* RuNiIr (I4mm, no. 107): SevenNet-0 (machine-learned potential) (remark: without LO-TO splitting) highest optical phonon frequency at Γ 232 cm^-1
* YAlWS₆ (P312, no. 149): HSE06 hybrid DFT theoretical minimum direct band gap 0.517 eV
* Pb2SnSSe2 (Imm2): HISS theoretical bandgap energy 0.49 eV
* NdCuP2 (I-4m2): DFT (PBEsol) density of states within about 0.2 eV of the Fermi energy 1.575 states/eV per atom, mean Fermi velocity ⟨vF⟩ 0.991 10⁵ m/s, spin polarization near EF 86.91 %, largest local magnetic moment (spin contribution) 2.980 Bohr magnetons
* ZrWAlC (P-3m1): r²SCAN+D3(BJ)-ATM density of states within about 0.2 eV of the Fermi energy 0.324 states/eV per atom
* Tl₂O₆BrCl (R3m, no. 160): DFT (PBEsol) V/N 17.4 Å^3/atom
* BaYSe₂F (P4/mmm, no. 123), under biaxial strain of -3% in the (001) plane, other dimensions fixed: HSE06 hybrid DFT theoretical minimum direct band gap 2.676 eV
* AgSb₃S₆ (C2/m, no. 12): DFT-LDA bulk modulus 54 GPa
* full-Heusler Co₂MnSn: HSE06 hybrid DFT theoretical bandgap energy 0.00 eV
* Ru₂ZnAl₃ (Cmmm, no. 65): LAK density of states within about 0.2 eV of the Fermi energy 0.329 states/eV per atom
* Ca₂Au₂AsP (Cm, no. 8): r²SCAN+SOC V/N 21.7 Å^3/atom
* Ag₂SeI₄ (I4/m, no. 87): DFT (PBEsol) (remark: without LO-TO splitting) highest optical phonon frequency at Γ 148 cm^-1